TiRu on AlGaN2(0001); r2SCAN; interfacial energy: 1.05 J/m²
film of OsP2(010) (Pnnm) on WSe2(0001) (P6_3/mmc); r2SCAN+rVV10; work of separation: 0.40 J/m²; minimum atom–atom distance between film and substrate: 3.28 Å; interface dipole potential: 0.21 eV
YPt2(100) (Fd-3m)/K2O(111) (Fm-3m) interface; r2SCAN+rVV10 with HSE06 band edges (remark: this method failed a lab check: a barrier's change between two metals on one substrate); n-type Schottky barrier: 0.46 eV; p-type Schottky barrier: 2.76 eV
F-43m NiMnSb(100) on Fd-3m MgRh2O4(100); r2SCAN+rVV10; minimum atom–atom distance between film and substrate: 1.94 Å; interface dipole potential: -0.82 eV
film of La3TaO7(001) (Cmcm) on La2Hf2O7(110) (Fd-3m); r2SCAN+rVV10 with HSE06 band edges; hole barrier from La3TaO7 into La2Hf2O7: 0.49 eV; electron barrier from La2Hf2O7 into La3TaO7: -0.49 eV
Pm-3n V3Ge(100) on Cmc21 Ag2GeS3(100); r2SCAN+rVV10 with HSE06 band edges (remark: this method failed a lab check: a barrier's change between two metals on one substrate); n-type Schottky barrier: 1.00 eV; p-type Schottky barrier: 0.62 eV
film of Nb4AlC3(0001) (P6_3/mmc) on Ba3P14(011) (P2_1/c); r2SCAN+rVV10 (remark: this method failed a lab check: work of separation); work of separation: 2.30 J/m²
aluminum replacing germanium or silicon at the interface of Si0.5Ge0.5 grown on (001)-oriented germanium, 1.55×10¹⁴ per cm²; HSE06 (remark: the alloy is an ordered stand-in); energy on the substitutional site in the interior of Ge relative to the main interface site: -0.04 eV; E_rel (substitutional, Ge atomic layer 3, main interface site = 0): 0.00 eV; energy difference ΔE (substitutional site in the 2nd Ge atomic plane minus main interfacial site): 0.01 eV; energy at the Si site in bulk Si0.5Ge0.5 relative to the main interface site: 0.22 eV
Ti5Si3(0001)//Si0.5Ge0.5(111) interface, Se on Ge/Si site, 0.63×10¹⁴ per cm²; r2SCAN (remark: another sort of site lies lower; the contact is strongly strained; an idealized interface; this method failed its lab check); E(solute at interface) − E(solute in bulk Si0.5Ge0.5): -2.66 eV; E(solute at interface) − E(solute in bulk Ti5Si3): -0.74 eV
Fm-3m LaS(100) on Imma Zn2SnO4(010) [spinel (110)]; r2SCAN+rVV10 with HSE06 band edges (remark: this method failed a lab check: a barrier's change between two metals on one substrate); n-type Schottky barrier: -0.24 eV; p-type Schottky barrier: 3.05 eV
film of AuZn(110) (Pm-3m) on WS2(0001) (P6_3/mmc); r2SCAN+rVV10 (remark: this method failed a lab check: work of separation); work of separation: 0.46 J/m²
film of InBr(110) (Cmcm) on ScAuSn(110) (F-43m); r2SCAN+rVV10 with HSE06 band edges; hole barrier from InBr into ScAuSn: -0.89 eV; electron barrier from ScAuSn into InBr: 0.26 eV